[TeO2F2(OH)2]2- in aqueous media, singlet octahedral complex; B3LYP-D4/C-PCM with no outer waters; length of the Te–F bond: 2.041 angstrom; shortest bond length from Te to oxo: 1.857 Å; longest bond length from Te to oxo: 1.866 Å; Te–OH bond length: 2.014 angstrom
TeOF2(OH)3⁻ (aq), singlet octahedral complex; B3LYP-D4/C-PCM with no outer waters; length of the Te–F bond: 1.995 angstrom; Te–oxo bond length: 1.837 angstrom; shortest Te–OH bond length: 1.968 angstrom; d_max(Te–OH): 1.983 angstrom
[TeF(OH)3(H2O)] dissolved in water, singlet complex with a distorted square-pyramidal structure; B3LYP-D4/C-PCM with no outer waters; length of the Te–F bond: 2.085 angstrom; shortest Te–OH bond length: 1.967 angstrom; d_max(Te–OH): 2.044 angstrom; Te–OH₂ distance: 2.750 angstrom